Simulation summary

PBEsol on r2SCAN geometries run on MoN (molybdenum mononitride) (Pnma), Ca solute, chemical-potential range limited by precipitation of the pure elements or by vacancies forming spontaneously, without other compounds as competing phases (remark: the same calculation in r2SCAN missed its lab check; the perfect host can distort, which makes this less sure; this route is in doubt) finished: Q (V_Mo mechanism, equilibrium, Mo-rich, from the most stable site) = 3.86 eV, equilibrium E_a for Mo-vacancy-assisted diffusion from the ground-state site, N-rich = 2.79 eV